First-principles data

crystal	space group	system	method	result
NiCu3	Pm-3m, no. 221	-	DFT (r2SCAN)	critical temperature for superconductivity with Coulomb parameter μ* = 0.10 0.00 K; critical temperature for superconductivity with Coulomb parameter μ* = 0.16 0.00 K
Ba2Ca2BiSbS	I4mm, no. 107	CB electrons	HSE06+SOC	Seebeck coefficient at 600 K and a carrier concentration of 1e+18 cm⁻³ -425 μV/K; Seebeck coefficient at 600 K and a carrier concentration of 1e+19 cm⁻³ -244 μV/K; Seebeck coefficient at 600 K and a carrier concentration of 1e+20 cm⁻³ -97 μV/K
Li2In2GeSe6	Cc, no. 9	-	r2SCAN and r2SCAN+rVV10	static dielectric constant ε_0 9.9
ScNbO4	C2/m	electrons	r2SCAN+SOC	Seebeck coefficient at 900 K and a carrier concentration of 1e+18 cm⁻³ -662 μV/K; Seebeck coefficient at 900 K and a carrier concentration of 1e+19 cm⁻³ -464 μV/K; Seebeck coefficient at 900 K and a carrier concentration of 1e+20 cm⁻³ -270 μV/K; Seebeck coefficient at 900 K and a carrier concentration of 1e+21 cm⁻³ -98 μV/K
Mg6Bi2AsN	Fm-3m	holes	HSE06+SOC	peak thermoelectric power factor per relaxation time at 300 K for a thermopower magnitude of 100 μV/K or more 4.7 ×10¹⁰ W/(m K² s); peak thermoelectric power factor per relaxation time at 600 K for a thermopower magnitude of 100 μV/K or more 26 ×10¹⁰ W/(m K² s)
antiperovskite Sr3SnO	Pm-3m, no. 221	oxygen 1s core state, reference: IrO2, in space group 136	DFT (r2SCAN)	binding energy below the Fermi energy 530.07 eV; BE shift 0.07 eV; initial-state term of the binding energy shift ΔE_B -0.69 eV; screening correction to the initial-state core-level shift 0.76 eV
fluorapatite (Ca5(PO4)3F)	-	-	DFT (r2SCAN)	electron–LO-phonon coupling constant α_e 3.12; conduction-band polaron binding energy 183 meV; polaron mass for electrons 1.0 m₀; effective longitudinal optical phonon frequency 56 meV
LaAgSe2	P2_1/c, no. 14	-	r2SCAN+rVV10	formation enthalpy -1.53 eV/atom